Computed values

NiAs-type MoN [P6_3/mmc]
functional: DFT (PBE)
D(E) averaged from about 0.2 eV below to about 0.2 eV above E_F: 0.479 states/eV per atom
average electron speed at the Fermi level: 6.790 10⁵ m/s

orthorhombic TiSe [Pnma]
functional: DFT (PBEsol)
D(E) averaged from about 0.2 eV below to about 0.2 eV above E_F: 0.540 states/eV per atom

orthorhombic Si5C3Ge2 [Imm2], external pressure of 6 GPa
functional: vdW-DF-cx
D(E) averaged from about 0.2 eV below to about 0.2 eV above E_F: 0.180 states/eV per atom

tetragonal RuSnBa2O6 [P4/mmm]
functional: r2SCAN+rVV10
D(E) averaged from about 0.2 eV below to about 0.2 eV above E_F: 0.189 states/eV per atom
electron spin polarization in an energy window around E_F: -68.85 %
largest local magnetic moment (spin contribution): 1.607 μ_B

cubic In2Au [Fm-3m]
functional: DFT (PBE)
D(E) averaged from about 0.2 eV below to about 0.2 eV above E_F: 0.354 states/eV per atom
average electron speed at the Fermi level: 11.50 10⁵ m/s

PdPtSi2 [P21/m]
functional: DFT (PBEsol)
remark: doubtful: the k-mesh, or the interpolation on it, may be too coarse
D(E) averaged from about 0.2 eV below to about 0.2 eV above E_F: 0.235 states/eV per atom

tetragonal TaTiC2 [P4/mmm], [100] axis strained uniaxially by -1%
functional: WC
D(E) averaged from about 0.2 eV below to about 0.2 eV above E_F: 0.294 states/eV per atom
average electron speed at the Fermi level: 6.869 10⁵ m/s

Ga4C [Pm-3m]
functional: PBEsol+D3(BJ)
D(E) averaged from about 0.2 eV below to about 0.2 eV above E_F: 0.435 states/eV per atom
energy difference ΔE with respect to the P-43m phase: 135.7 meV/atom

orthorhombic SnSi3C2Ge2 [Pmm2]
functional: DFT (PBE)
D(E) averaged from about 0.2 eV below to about 0.2 eV above E_F: 0.222 states/eV per atom

tetragonal Ir3V [I4/mmm]
functional: DFT (PBE)
D(E) averaged from about 0.2 eV below to about 0.2 eV above E_F: 0.735 states/eV per atom
average electron speed at the Fermi level: 4.228 10⁵ m/s

orthorhombic TiZr2HfN4 [Pmm2]
functional: r2SCAN meta-GGA
D(E) averaged from about 0.2 eV below to about 0.2 eV above E_F: 0.276 states/eV per atom

TiWO5 [Amm2], +2.4% biaxial strain in the (010) plane, other dimensions held
functional: r2SCAN meta-GGA
remark: doubtful
D(E) averaged from about 0.2 eV below to about 0.2 eV above E_F: 0.051 states/eV per atom